compound & space group & case & theory & remark & most negative thermodynamically stable charge state [e] \\
\hline
monoclinic HfO₂ & P2₁/c, #14 & Ca_Hf-Ca_Hf & HSE06 & shallow levels aren't counted & -4 \\